{"formula": "Al₂S₂BrI", "sg": "Pmm2", "xc": "rVV10", "remark": "without LO-TO splitting", "maximum zone-center phonon frequency (no LO-TO splitting) [1/cm]": 373}